Computed values

Nb3N2 [R-3c] / MACE-MPA-0 (machine-learned potential) / V/N 12.6 A^3/atom
RbBC4N4 [I41/a], Si substituting for B, 1 in 4 / r2SCAN+rVV10 (remark: doubtful: the cell isn't fully relaxed) / energy of substitution 2.66 eV
Sc3RuAg2 [No. 123], neutral vacancy on the Ru sublattice, 24-atom cell / HISS / electronic density of states near the Fermi level (within about 0.4 eV) 0.507 states/eV per atom
MgHf2O5(0 0 1) [No. 63], 10.4 Å film / r2SCAN / E_surf 1.93 J/m²
CaAu2 [No. 74], neutral N at an interstitial site, 24-atom cell / OFR2 / electronic density of states near the Fermi level (within about 0.4 eV) 0.294 states/eV per atom
LaYMg5Cd [P4/mmm] / HSE06 / electronic density of states near the Fermi level (within about 0.4 eV) 0.389 states/eV per atom / G_VRH 26.85 GPa / E_VRH 66.31 GPa / C11 84.90 GPa / C12 7.50 GPa / C13 32.33 GPa
KAuSe [No. 63], substitutional Hg impurity at the Au site, 1 in 8 / mBEEF (remark: doubtful: it includes the strain energy of another functional's geometry) / energy of substitution 1.23 eV
ScAu4(0 0 1) [No. 87], 8.1 Å film / HSE03 / E_vac − E_F 4.30 eV